DFT results

formula; symmetry; system; method; remark; result
β-trisilicon tetranitride; P63/m, hexagonal; interstitial C, charge +1, C1 symmetry, local vibrational mode: the 2nd highest of 2, mostly of atoms other than the defect's C, in a phonon gap; RPBE at r2SCAN's lattice; "its lab check passed, but had no case like this; may lie within the host's longitudinal optical band"; harmonic frequency 743 cm^-1
Si(110), with one H on each top Si atom; -; band of the Si-H stretch of SiH bonded to three Si (3 modes per cell) at the reacting site before the step Si-H* + SiMe3(NMe2) → Si-SiMe3* + HNMe2, 1.3 nm² cell; rev-vdW-DF2; -; harmonic freq. (intensity-weighted avg.) 2070 cm^-1